hexagonal La<sub>2</sub>O<sub>3</sub> (P-3m1, no. 164), C<sub>O</sub>, charge 0, spin 1, on the O site with 6 La at a mean 2.73 Å, about C2h symmetry, nucleus: La with 7 O at 2.36 to 2.74 Å, 5.14 Å from the atom with the most spin, mean of 4 alike by DFT-HSE06 (remark: the isotropic part lacks core polarization) => A<sub>iso</sub>(¹³⁹La) 2.74 MHz, axial component T of the ¹³⁹La A-tensor (A∥ = a<sub>iso</sub> + 2T) 0.33 MHz